r²SCAN + a wind-force scattering model gives the jump of one solute Ta atom into a neighboring Ru vacancy in Ru (space group P63/mmc) (2.64 Å jump with fractional vector 0.33, 0.67, 0.5) (remark: this method missed its lab check; its sign is often wrong in transition metals) a wind effective charge–resistivity product K for current along the hop direction (negative if the atom is pushed with the electrons) of 117 μΩ cm, a product of resistivity and wind effective charge number, K, current along the c axis (negative if the atom is pushed with the electrons) of 108 μΩ cm and an electron wind force coefficient K, ρZ*_wind, for I ⊥ c axis (negative if the atom is driven along the electron flow) of 133 μΩ cm.

LAK + a wind-force scattering model predicts that the exchange of a solute Pt atom with a neighboring Au vacancy in cubic gold (Au) (space group Fm$\bar{3}$m) (2.92 Å hop along (0, 0.5, 0.5) in fractional coordinates) (remark: the same calculation in r2SCAN missed its lab check) has a wind effective charge–resistivity product K for current along the hop direction (negative if the atom is pushed with the electrons) of -151 μΩ cm.

RPBE + a wind-force scattering model gives the jump of one solute Ag atom into a neighboring W vacancy in W (space group Im-3m) (2.74 Å jump with fractional vector 0.5, 0.5, 0.5) (remark: the same calculation in r2SCAN missed its lab check; its sign is often wrong in transition metals) a wind effective charge–resistivity product K for current along the hop direction (negative if the atom is pushed with the electrons) of -83 μΩ cm.

PBEsol + a wind-force scattering model gives the exchange of a solute Sn atom with a neighboring Rh vacancy in cubic rhodium (Rh) (space group Fm$\bar{3}$m) (2.69 Å hop along (0, 0.5, 0.5) in fractional coordinates) (remark: the same calculation in r2SCAN missed its lab check; its sign is often wrong in transition metals) a wind effective charge–resistivity product K for current along the hop direction (negative if the atom is pushed with the electrons) of 67 μΩ cm.

RPBE + a wind-force scattering model predicts that the exchange of a solute Ga atom with a neighboring Ta vacancy in cubic tantalum (Ta) (space group Im$\bar{3}$m) (2.86 Å hop along (0.5, 0.5, 0.5) in fractional coordinates) (remark: the same calculation in r2SCAN missed its lab check; its sign is often wrong in transition metals) has a wind effective charge–resistivity product K for current along the hop direction (negative if the atom is pushed with the electrons) of 85 μΩ cm.

LAK + a wind-force scattering model gives the exchange of a solute Cu atom with a neighboring Al vacancy in cubic aluminum (Al) (space group Fm$\bar{3}$m) (2.83 Å hop along (0, 0.5, 0.5) in fractional coordinates) (remark: the same calculation in r2SCAN missed its lab check) a wind effective charge–resistivity product K for current along the hop direction (negative if the atom is pushed with the electrons) of -88 μΩ cm.